Simulation summary

With PBEsol, we obtain for Al2Co5Ni (I4/mmm, tetragonal) a minimum optical phonon frequency ω_min at the Γ point (imaginary modes negative) of 65.58 1/cm. With r2SCAN, we obtain for Zr2ScFe2Cu (I4mm, tetragonal) a cell length a of 4.437 Å, a cell parameter along the c axis of 19.59 Å, a theoretical density of 6.936 g/cc, a mean distance to the closest neighbouring atom of 2.709 Å, a minimum first-shell distance around Sc of 2.720 Å and a longest Sc–neighbour distance in the first coordination sphere of 3.484 Å.